We ran ωB97M(2)//PBE0-D3(BJ) on the gas-phase reaction Si(SiH3)Cl3 → SiCl3 + SiH3 and found that its BDE_298 is 326.7 kJ mol⁻¹. When the gas-phase reaction SnCl(OH)3 → Sn(OH)3 + Cl is calculated with CCSD(T)//PBE0-D3(BJ), the BDE_298 is 365.3 kJ mol⁻¹. We ran ωB97M-V//PBE0-D3(BJ) on the gas-phase reaction GeMe3(NiPr2) → GeMe3 + NiPr2 (remark: not checked against measurements) and found that its BDE_298 is 303.8 kJ mol⁻¹, its Δ$_{r}$G (298 K, 1 bar) is 244 kJ mol⁻¹, its Δ$_{r}$G (500 K, 1 bar) is 203 kJ mol⁻¹ and its Δ$_{r}$G (700 K, 1 bar) is 163 kJ mol⁻¹. We ran PBE0-D3(BJ) on the gas-phase reaction SnCl3(hfac) → SnCl3 + hfac (hfac: hexafluoroacetylacetonato) (remark: not checked against measurements) and found that its BDE_298 is 283.4 kJ mol⁻¹ and its entropy of reaction at 298 K and 1 bar is 210 J/(mol K). We ran r2SCAN-D4//PBE0-D3(BJ) on the gas-phase reaction InH2Ph → InH2 + Ph (remark: not checked against measurements) and found that its BDE_298 is 283.0 kJ mol⁻¹. We ran PBE0-D3(BJ) on the gas-phase reaction TiCpMe3 → TiCpMe2 + Me and found that its BDE_298 is 227.2 kJ mol⁻¹ and its entropy of reaction at 298 K and 1 bar is 163 J/(mol K). We ran PBE0-D3(BJ) on the gas-phase reaction Ba(OAc)2 → Ba(OAc) + OAc (remark: not checked against measurements) and found that its BDE_298 is 497.7 kJ mol⁻¹ and its entropy of reaction at 298 K and 1 bar is 158 J/(mol K). We ran ωB97M(2)//PBE0-D3(BJ) on the gas-phase reaction Ti(OMe)3(OtBu) → Ti(OMe)3 + OtBu (remark: not checked against measurements) and found that its BDE_298 is 405.9 kJ mol⁻¹. When the gas-phase reaction Rh(EtCp)(CO)2 → Rh(EtCp)(CO) + CO is calculated with r2SCAN-D4//PBE0-D3(BJ) (remark: not checked against measurements; the program warned about an electronic state; a ground state's spin is unsure), the BDE_298 is 248.9 kJ mol⁻¹. We ran r2SCAN-D4//PBE0-D3(BJ) on the gas-phase reaction Cu(hfac)(PF3) → Cu(hfac) + PF3 (hfac: hexafluoroacetylacetonato) (remark: this method missed its lab check) and found that its BDE_298 is 175.2 kJ mol⁻¹. We ran ωB97M-V//PBE0-D3(BJ) on the gas-phase reaction Ti(NMe2)3(OSiH3) → Ti(NMe2)3 + OSiH3 (remark: not checked against measurements; unsure, as CCSD(T) disagrees) and found that its BDE_298 is 505.6 kJ mol⁻¹, its Δ$_{r}$G (298 K, 1 bar) is 457 kJ mol⁻¹, its Δ$_{r}$G (500 K, 1 bar) is 421 kJ mol⁻¹ and its Δ$_{r}$G (700 K, 1 bar) is 386 kJ mol⁻¹. We ran ωB97M-V//PBE0-D3(BJ) on the gas-phase reaction WOF4(CO) → WOF4 + CO (remark: this method missed its lab check) and found that its BDE_298 is 30.4 kJ mol⁻¹, its Δ$_{r}$G (298 K, 1 bar) is -10 kJ mol⁻¹, its Δ$_{r}$G (500 K, 1 bar) is -38 kJ mol⁻¹ and its Δ$_{r}$G (700 K, 1 bar) is -66 kJ mol⁻¹. We ran PBE0-D3(BJ) on the gas-phase reaction InMe2(OAc) → InMe2 + OAc (remark: not checked against measurements) and found that its BDE_298 is 423.1 kJ mol⁻¹ and its entropy of reaction at 298 K and 1 bar is 178 J/(mol K). We ran r2SCAN-D4//PBE0-D3(BJ) on the gas-phase reaction SiCl(OH)3 → Si(OH)3 + Cl and found that its BDE_298 is 483.1 kJ mol⁻¹. When the gas-phase reaction Ge(NMe2)2(OiPr)2 → Ge(NMe2)2(OiPr) + OiPr is calculated with ωB97M(2)//PBE0-D3(BJ) (remark: not checked against measurements), the BDE_298 is 399.2 kJ mol⁻¹. When the gas-phase reaction AlH2(NHtBu) → AlH2 + NHtBu is calculated with CCSD(T)//PBE0-D3(BJ) (remark: not checked against measurements), the BDE_298 is 429.8 kJ mol⁻¹. When the gas-phase reaction SiH3(vinyl) → SiH3 + vinyl is calculated with ωB97M(2)//PBE0-D3(BJ) (remark: not checked against measurements), the BDE_298 is 407.4 kJ mol⁻¹. When the gas-phase reaction Zr(iBu)(OMe)3 → Zr(OMe)3 + iBu is calculated with PBE0-D3(BJ) (remark: not checked against measurements), the BDE_298 is 271.1 kJ mol⁻¹ and the entropy of reaction at 298 K and 1 bar is 194 J/(mol K). We ran ωB97M(2)//PBE0-D3(BJ) on the gas-phase reaction SnPh4 → SnPh3 + Ph (remark: not checked against measurements) and found that its BDE_298 is 342.3 kJ mol⁻¹. We ran r2SCAN-D4//PBE0-D3(BJ) on the gas-phase reaction Sr(EtCp)2 → Sr(EtCp) + EtCp (remark: not checked against measurements) and found that its BDE_298 is 352.1 kJ mol⁻¹. We ran PBE0-D3(BJ) on the gas-phase reaction Hf(CF3)Cl3 → Hf(CF3)Cl2 + Cl (remark: not checked against measurements; a species has a lower, rearranged form) and found that its BDE_298 is 516.7 kJ mol⁻¹ and its entropy of reaction at 298 K and 1 bar is 161 J/(mol K). We ran PBE0-D3(BJ) on the gas-phase reaction Si(allyl)H3 → SiH3 + allyl (remark: not checked against measurements) and found that its BDE_298 is 284.0 kJ mol⁻¹ and its entropy of reaction at 298 K and 1 bar is 151 J/(mol K). When the gas-phase reaction WCl5(NMe2) → WCl4(NMe2) + Cl is calculated with CCSD(T)//PBE0-D3(BJ), the BDE_298 is 215.8 kJ mol⁻¹. We ran r2SCAN-D4//PBE0-D3(BJ) on the gas-phase reaction Si(iBu)4 → Si(iBu)3 + iBu and found that its BDE_298 is 329.9 kJ mol⁻¹. When the gas-phase reaction Cu(Me-amd) → Cu + Me-amd (Me-amd: N,N'-dimethylacetamidinato) is calculated with PBE0-D3(BJ) (remark: not checked against measurements), the BDE_298 is 236.7 kJ mol⁻¹ and the entropy of reaction at 298 K and 1 bar is 125 J/(mol K). We ran ωB97M(2)//PBE0-D3(BJ) on the gas-phase reaction Fe(C6H6)(chd) → Fe(C6H6) + chd (chd: 1,3-cyclohexadiene) (remark: not checked against measurements; the functionals disagree widely; far from the other functionals) and found that its BDE_298 is 419.3 kJ mol⁻¹. We ran PBE0-D3(BJ) on the gas-phase reaction InMe2(nPr) → InMe2 + nPr (remark: not checked against measurements) and found that its BDE_298 is 236.8 kJ mol⁻¹ and its entropy of reaction at 298 K and 1 bar is 182 J/(mol K). When the gas-phase reaction HfCp(OEt)3 → HfCp(OEt)2 + OEt is calculated with PBE0-D3(BJ) (remark: not checked against measurements), the BDE_298 is 444.4 kJ mol⁻¹ and the entropy of reaction at 298 K and 1 bar is 194 J/(mol K). We ran ωB97M-V//PBE0-D3(BJ) on the gas-phase reaction Rh(allyl)(CO)3 → Rh(CO)3 + allyl (remark: not checked against measurements) and found that its BDE_298 is 227.2 kJ mol⁻¹, its Δ$_{r}$G (298 K, 1 bar) is 169 kJ mol⁻¹, its Δ$_{r}$G (500 K, 1 bar) is 128 kJ mol⁻¹ and its Δ$_{r}$G (700 K, 1 bar) is 88 kJ mol⁻¹. We ran CCSD(T)//PBE0-D3(BJ) on the gas-phase reaction GeFCl3 → GeFCl2 + Cl and found that its BDE_298 is 380.3 kJ mol⁻¹. When the gas-phase reaction ZnH(OMe) → Zn(OMe) + H is calculated with ωB97M-V//PBE0-D3(BJ), the BDE_298 is 342.2 kJ mol⁻¹, the Δ$_{r}$G (298 K, 1 bar) is 308 kJ mol⁻¹, the Δ$_{r}$G (500 K, 1 bar) is 284 kJ mol⁻¹ and the Δ$_{r}$G (700 K, 1 bar) is 260 kJ mol⁻¹. When the gas-phase reaction WOF4(thf) → WOF4 + THF (thf: tetrahydrofuran) is calculated with PBE0-D3(BJ) (remark: this method missed its lab check), the BDE_298 is 90.5 kJ mol⁻¹ and the entropy of reaction at 298 K and 1 bar is 165 J/(mol K).